Calculated properties

alpha-cobalt, substitutional palladium impurity
functional: RPBE
site-projected magnetic moment at the solute, μ_solute: 0.3 Bohr magnetons
ΔM_tot (defective minus pristine cell): -1.1 Bohr magnetons

decomposition of surface-bound CHCH₂CH₂C to surface-bound CCH₂CH₂C and hydrogen adatom on Ru(0001)
functional: RPBE//rev-vdW-DF2
remark: not checked against measurements
reaction energy for separately adsorbed reactants and products: -0.43 eV

am-Al₂O₃ with a surface F concentration of 7.2 at./nm², surface Al atom (bonded to F and 4 O, and to C of the adsorbate; 1.8 Å below the adsorbate-free surface's top heavy atom) beside intact adsorbed CO, adsorbate coverage of 0.90 per nm²
functional: PBEsol ΔSCF on r2SCAN+rVV10 geometries
remark: its lab check passed, but had no case like this; one small patch, and a learned potential made the glass; the surface is metastable, as it has a lower form
Al 2p3/2 relative binding energy (substrate line set to zero): 0.74 eV

polycrystalline C54 TiSi2 interconnect line with a 0.5 nm nonconducting liner, AR = 2 (depth/width), T = 295 K, fully diffuse walls (p = 0), grain size equal to line width
functional: r2SCAN + a Boltzmann-Landauer line model
remark: not checked against measurements; some of the line model's inputs missed their lab checks; the comparison may favor copper
R_line/R_Cu (2 nm liner) in a 10 nm wide trench: 2.31
R_line/R_Cu (2 nm liner) in a 20 nm wide trench: 3.80
R_line/R_Cu (2 nm liner) in a 50 nm wide trench: 5.14